optB88-vdW//r2SCAN+rVV10 gives the reaction Zr(NMe2)4 → Zr(NMe2)3* + NMe2* (Zr(NMe2)4 = tetrakis(dimethylamido)zirconium) at a full inhibitor layer of aniline (bound by aniline + OH* → C6H6N* + H2O; 2.3 per nm²), less one molecule per cell, on hydroxylated monoclinic ZrO₂ (1̄11) surface with a bridging OH density of 4.5 nm⁻² (1.33 nm² cell) (remark: not checked against measurements) a transition-state energy relative to the separated reactants of -1.66 eV, a reaction barrier from the adsorbed state of 0.41 eV and a shift of the transition-state energy by the inhibitor, inhibited less uninhibited surface, each at its best site of -0.23 eV.
transition-state theory on optB88-vdW//r2SCAN+rVV10 gives the reaction O-H* + CoCp(CO)2 → O-Co(CO)2* + CpH (CoCp(CO)2 = dicarbonyl(cyclopentadienyl)cobalt) at a full inhibitor layer of bis(dimethylamino)dimethylsilane (bound by SiMe2(NMe2)2 + H* → SiC4H12N* + C2H7N; 2.1 per nm²) on OH-terminated amorphous SiO₂ (4.1 OH nm⁻²) (1.45 nm² cell, gas at 10 Pa) (remark: not checked against measurements; one patch of a glass that a learned potential made; the slab has a lower form; with estimated vibrations) a log10(net TOF / s⁻¹) at 150 °C, without competing reactions of -16.1, a log10(net TOF / s⁻¹) at 250 °C, without competing reactions of -13.1 and a log10(net TOF / s⁻¹) at 350 °C, without competing reactions of -11.0.
r2SCAN+rVV10 predicts that the reaction N-H* + HfCl4 → N-HfCl3* + HCl at a full inhibitor layer of butanethiol (bound by BuSH + NH2* → C4H9S* + NH3; 3.4 per nm²), less one molecule per cell, on Si(100)-(2×1), with one NH2 and one H on each dimer, and every NH2 on the same side of the row (1.18 nm² cell) (remark: not checked against measurements; from a constrained structure, not a true saddle) has a transition-state energy relative to the separated reactants of 0.13 eV, a reaction barrier from the adsorbed state of 1.60 eV and a shift of the transition-state energy by the inhibitor, inhibited less uninhibited surface, each at its best site of 0.48 eV.
transition-state theory on rev-vdW-DF2//r2SCAN+rVV10 predicts that the reaction MoOF4 → MoOF4* (between the inhibitors) at a full inhibitor layer of butanethiol (bound by BuSH → C4H9S* + ½ H2; 6.1 per nm²), less one molecule per cell, on clean tungsten (110) surface (1.48 nm² cell, gas at 10 Pa) (remark: not checked against measurements; from a constrained structure, not a true saddle; the adsorbed precursor is ionized, so this holds only at about one per cell; the reference layer relaxed to a lower form; the top may be a constrained point on the way into the layer; with estimated vibrations) has a lg(k/s⁻¹) for the reaction starting from the adsorbed state, 400 °C of 9.9.
rev-vdW-DF2//r2SCAN+rVV10 predicts that the reaction C2H3O2* + H2O → AcOH + OH* at a full inhibitor layer of acetic acid (bound by AcOH + OH* → C2H3O2* + H2O; 3.8 per nm²) on disordered RuO2 layer on Ru(0001), with 3.8 OH per nm² (a model of ruthenium's native oxide) (1.57 nm² cell) (remark: r2SCAN+rVV10 missed its lab check on layers' densities and losses; its electronic state is in doubt; one patch of a glass that a learned potential made; other bonds change too) has a reaction barrier from the adsorbed state of 1.37 eV, a transition-state energy relative to the separated reactants of 0.25 eV and an E(separated products) − E(separated reactants) of 0.83 eV.
transition-state theory on r2SCAN+rVV10 predicts that tricarbonyl(trimethylenemethane)ruthenium adsorbed on a full inhibitor layer of 1-hexene (bound by BuCHCH2 → C6H11* + ½ H2; 2.7 per nm²), less one molecule per cell, on bare Cu(111) (1.48 nm² cell) (remark: not checked against measurements; the inhibitors move aside, over an unknown barrier; with estimated vibrations) has an Arrhenius activation energy of molecular desorption at 250 °C of 1.08 eV, a log10(A_des / s⁻¹) for molecular desorption at 250 °C of 18.1, a log10 of the first-order rate constant for molecular desorption in s⁻¹ at 150 °C of 5.2, a log10 of the first-order rate constant for molecular desorption in s⁻¹ at 250 °C of 7.7 and a log10 of the first-order rate constant for molecular desorption in s⁻¹ at 350 °C of 9.3.
rev-vdW-DF2//r2SCAN+rVV10 gives bis(ethylcyclopentadienyl)ruthenium adsorbed on a full inhibitor layer of butanethiol (bound by BuSH + OH* → C4H9S* + H2O; 4.1 per nm²), less one molecule per cell, on amorphous MoO3 with 4.1 OH per nm² (a model of molybdenum's native oxide) (1.46 nm² cell) (remark: not checked against measurements; one patch of a glass that a learned potential made) an adsorption energy for molecular (undissociated) adsorption, negative if favourable of -0.89 eV.
transition-state theory on rev-vdW-DF2//r2SCAN+rVV10 predicts that the reaction HfCl4 → HfCl4* (between the inhibitors) at a full inhibitor layer of aniline (bound by aniline → aniline*; 3.3 per nm²), less one molecule per cell, on amorphous HfO2 with 6.7 F per nm² (1.19 nm² cell, gas at 10 Pa) (remark: not checked against measurements; a lower path may exist; from a constrained structure, not a true saddle; one patch of a glass that a learned potential made; the slab has a lower form; the top may be a constrained point on the way into the layer; with estimated vibrations) has a lg(k/s⁻¹) for the reaction starting from the adsorbed state, 250 °C of 7.8.
optB88-vdW//r2SCAN+rVV10 gives H2 adsorbed on TiN(111), with a full layer of O in the places of the next N, and H on one O in three, carrying the product of O-H* + Ru(tmm)(CO)3 → O-Ru(CO)3(tmm·H)* (0.93 nm² cell) (remark: not checked against measurements; the precursor's own reaction is doubtful; the reference surface relaxed to a lower form) an adsorption energy for molecular (undissociated) adsorption, negative if favourable of -0.14 eV.
HSE06-D3(BJ)//r2SCAN+rVV10 predicts that MoCl5 adsorbed on a full inhibitor layer of octylphosphonic acid (bound by OctPO3H2 → OctPO3H2*; 4.5 per nm²) on OH-terminated amorphous Al₂O₃ (7.2 OH nm⁻²) (1.11 nm² cell) (remark: not checked against measurements; one patch of a glass that a learned potential made; the reference layer relaxed to a lower form; the slab has a lower form) has an adsorption energy for molecular (undissociated) adsorption, negative if favourable of -0.62 eV.
RPBE//r2SCAN+rVV10 predicts that the reaction Rh(acac)3 → Rh(acac)2* + acac* (Rh(acac)3 = tris(acetylacetonato)rhodium) on clean ruthenium (0001) surface (1.57 nm² cell) (remark: r2SCAN+rVV10 missed its lab check on barriers; from a constrained structure, not a true saddle) has a transition-state energy relative to the separated reactants of 1.95 eV.
transition-state theory on optB88-vdW//r2SCAN+rVV10 gives the reaction Ru(EtCp)(dmpd) → Ru(EtCp)* + dmpd* (Ru(EtCp)(dmpd) = (2,4-dimethylpentadienyl)(ethylcyclopentadienyl)ruthenium) on bare c-TaN(100) (distorted) (1.54 nm² cell, gas at 10 Pa) (remark: r2SCAN+rVV10 missed its lab check on sticking probabilities; a higher saddle may lie on the way; a structure isn't fully relaxed; an unconfirmed saddle; crowded by its periodic images; its electronic state is in doubt; the adsorbed molecule has a nearly broken bond; the ideal slab's distortion is peculiar to this cell; with estimated vibrations) a lg(k/s⁻¹) for the reaction starting from the adsorbed state, 250 °C of -4.2.